DFT results

reaction Al(CH3CH(CH2)CH3)2I* → Al(CH3CH(CH2)CH3)I* + CH3CH(CH2)CH3* on Al/Cu-terminated η2-CuAl(001) (axes b < c < a) | harmonic transition-state theory on rev-vdW-DF2 (remark: this method missed its lab check on barriers; no saddle was found on the path) | log10 of the forward rate constant in s⁻¹ (200 °C) 12.6 | log10 of the forward rate constant in s⁻¹ (300 °C) 12.8 | log10 of the forward rate constant in s⁻¹ (400 °C) 12.9 | log10 of the backward rate constant in s⁻¹ (300 °C, per site at unit coverages) 10.3 | log10 of the reaction probability per collision from the gas (300 °C) 0.0